First-principles data

When a neutral S vacancy (site 8 of 8) in Cd7HgS8 [P3m1] (48-atom cell) is calculated with DFT (r2SCAN), the mean radial displacement of the defect's first coordination shell (positive outward) is -0.383 Å and the maximum atomic displacement in the host lattice is 1.196 Å.
We ran DFT (r2SCAN) on the point defect V_B (q = 0) (site 4 of 5) in B5N2PAs2 [Cm] (30-atom supercell) (remark: doubtful: the result may have an error that comes from the set-up or the analysis) and found that its mean radial displacement of the defect's first coordination shell (positive outward) is 0.409 Å.
When a neutral B-on-Ga antisite (site 1 of 3) in Ga3Al2BAs6 [P3m1] (48-atom cell) is calculated with DFT (r2SCAN), the mean radial displacement of the defect's first coordination shell (positive outward) is -0.245 Å and the maximum atomic displacement in the host lattice is 0.296 Å.
We ran DFT (PBEsol) on the point defect V_Ga (q = 0) (site 3 of 5) in AlGa5InSb7 [Cm] (42-atom supercell) and found that its mean radial displacement of the defect's first coordination shell (positive outward) is -0.345 Å and its maximum atomic displacement in the host lattice is 0.400 Å.
When the point defect V_Ga (q = 0) (site 2 of 2) in Ga2In5As7 [P1] (28-atom supercell) is calculated with DFT (r2SCAN), the mean radial displacement of the defect's first coordination shell (positive outward) is -0.182 Å and the maximum atomic displacement in the host lattice is 0.354 Å.
When the point defect V_U (q = 0) in WUB4 [Cmmm] (24-atom supercell) is calculated with DFT (PBEsol), the mean radial displacement of the defect's first coordination shell (positive outward) is -0.004 Å and the maximum atomic displacement in the host lattice is 0.063 Å.
When the point defect V_Ge (q = 0) in Au2EuGe2 [I4/mmm] (25-atom supercell) is calculated with DFT (PBEsol), the mean radial displacement of the defect's first coordination shell (positive outward) is -0.293 Å and the maximum atomic displacement in the host lattice is 0.528 Å.
When the point defect V_Pd (q = 0) in Cu4PdY5 [P4/mmm] (40-atom supercell) is calculated with DFT (r2SCAN), the mean radial displacement of the defect's first coordination shell (positive outward) is -0.014 Å and the maximum atomic displacement in the host lattice is 0.069 Å.